First-principles data

Formula & Space group & Case & Theory & avg. dopant–NN distance (4 neighbors) [Å] & Change in cell volume per atom [%] \\
\hline
GeSi7 & #12 & P_Ge center, substituted fraction x = 1/6 & r²SCAN & 2.367 & -0.655 \\